First-principles data

CaFeBiHfO6 in R3
functional: RS-DDH
remark: not the ground state
highest spin magnetic moment among all atomic sites: 4.088 μ_B

hexagonal lithium peroxide, +2% isotropic strain within the (11-20) plane
functional: DFT (r2SCAN)
out-of-plane strain ε⊥ for the (11-20) orientation: -0.788 %

Al5C3N in P6_3mc, +3% biaxial strain in (10-10), no Poisson relaxation
functional: PET-MAD-S 1.6 (machine-learned potential)
strain energy Es: 23.67 meV/atom
mean in-plane normal stress in the tension-positive convention: 10.54 GPa

InSbNAs in R3m
functional: DFT (r2SCAN)
crystallographic density Dx: 6.021 g/cm³
mean nearest-neighbour (NN) spacing: 2.349 Å
a: 3.808 Å
c lattice constant: 42.89 Å
average Sb-site bond length (first coordination sphere): 2.443 Å

Nb3W5 in Im-3m, keeping the V3W5 lattice
functional: PET-OMat-S (machine-learned potential)
remark: without LO-TO splitting
maximum zone-center phonon frequency (no LO-TO splitting): 320 cm^-1

Y4Sc in I4/m
functional: optPBE-vdW
ΔHf: 0.05 eV per atom

BaP3 in C2/m, +3% biaxial strain in (100), no Poisson relaxation
functional: hybrid DFT (HSE06)
calculated min. direct gap: 1.409 eV

BaFe2C2 in I4/mmm
functional: SOGGA
single-crystal elastic constant C33: 181.4 GPa
single-crystal elastic constant C44: 39.77 GPa
Poisson's ratio (Voigt–Reuss–Hill average): 0.271
polycrystalline longitudinal sound velocity: 5.827 km s⁻¹
transverse acoustic velocity vT in polycrystalline form: 3.265 km s⁻¹
Debye temperature derived from elastic moduli: 456.3 K

Li3Ga in Fm-3m
functional: hybrid DFT (HSE06)
mean atomic volume: 16.0 A^3/atom

magnesium cyanamide in R-3m, -1% uniaxial strain parallel to [0001]
functional: CHGNet 0.3.0 (machine-learned potential)
strain energy Es: 0.706 meV/atom
applied uniaxial stress (σ > 0 for tension): -1.710 GPa

IrIn6 in P4/mmm
functional: DFT (r2SCAN)
mean atomic volume: 24.0 A^3/atom

Ca2InO3F in P4/nmm
functional: hybrid DFT (HSE06)
remark: without LO-TO splitting
maximum zone-center phonon frequency (no LO-TO splitting): 703 cm^-1